## clean Mo(110) + 4.8 S/nm², recoil ejection of Mo from the surface, outward normal kick, Mo site with 10 Mo-Mo and 1 Mo-S bonds to the surface, 1.83 Å down from the uppermost atom, 0.84 nm² surface cell at 0 K
r2SCAN molecular dynamics results
remark: not checked against measurements
outward E_kin of Mo after escape (estimate for 7.765 eV recoil): 0.12 eV
outward E_kin of Mo after escape (estimate for 8.237 eV recoil): 0.63 eV
outward E_kin of Mo after escape (estimate for 10.26 eV recoil): 2.54 eV